First-principles data

When BiScHf2O8 (space group Imm2) is calculated with r2SCAN, the crystal density is 8.02 g/cc and the E_coh is 6.41 eV per atom.
We ran r2SCAN on CsMgNbO4 (space group F-43m) and found that its crystal density is 3.20 g/cc, its energy relative to the most stable decomposition products is 52 meV/atom and its E_coh is 5.63 eV per atom.